Simulation summary

Task: estimate the r2SCAN meta-GGA result for Si segregated at the Σ3 (112)[1-10] symmetric tilt grain boundary in fcc Rh (one impurity atom per 0.71 nm²) (remark: not checked against measurements).
Answer: segregation energy to the free surface, referenced to a substitutional solute in bulk Rh, most favourable site on either fracture surface (negative favours segregation) -0.85 eV

Task: estimate the r2SCAN meta-GGA result for interfacial Mn in the Rh(111)/Ti-TiN(111) coincidence interface (Ti-terminated TiN) (solute coverage 1 atom per 1.00 nm², 16:13 coincidence cell, 13.9° rotation, TiN strained -0.4% and -0.4%) (remark: not checked against measurements; an idealized interface, with no sites tried inside the TiN; the conductor would break within itself first).
Answer: free-surface segregation energy in rhodium, solute on the Rh fracture surface, referenced to a bulk substitutional site (negative if bound) -0.29 eV